Calculated properties

At the HSE03 level, a sheet of GeBi2SeTe3 shows a calculated band gap of 0.9 eV.

At the PBE+D3 level, a sheet of InTe (bilayer, 180° twist, Te above a hollow site) shows a calculated band gap of 0.9 eV.

According to DFT (r2SCAN), BaSrTi2O6 [P4mm] (1 + 1 superlattice) has a calculated band gap of 2.3 eV. Experimentally, Ba0.5Sr0.5TiO3 (alloy, Pm-3m) has an optical gap of 3.2 eV (film, spin-coated at 8000 rpm on Si(100), annealed 850 C, reflectance Tauc plot).

According to DFT (r2SCAN), monoclinic VSnSe2S2 [P2/m] ((2+2) SL) has a calculated band gap of 0.0 eV.

According to DFT (LDA), a sheet of MoSSe (2L, θ = 180°, Se atop S) has a calculated band gap of 1.0 eV.

According to DFT (r2SCAN), a sheet of BiSbSe3 (two layers, turned 180°, Se over Se) has a calculated band gap of 0.8 eV.

According to DFT (LDA), rhombohedral PbCdSeTe [R3m] has a calculated band gap of 0.0 eV.

According to GW (G₀W₀@PBE), trigonal MoWS3Se [P3m1] ((1+1) SL) (remark: doubtful) has a calculated band gap of 1.2 eV.

According to DFT-PBEsol, monoclinic Ni3Sn2BiSb [Cm] ((1+1) SL) has a calculated band gap of 0.0 eV.

According to DFT (LDA), tetragonal CuAgIn2S4 [P-4m2] ((2+2) SL) has a calculated band gap of 0.0 eV.

At the HSEsol level, a sheet of CdF2 (untwisted bilayer, F over a subsurface F site of the other layer) shows a calculated band gap of 5.4 eV.

At the mBJ level, orthorhombic Al4P3As [Amm2] shows a calculated band gap of 2.1 eV.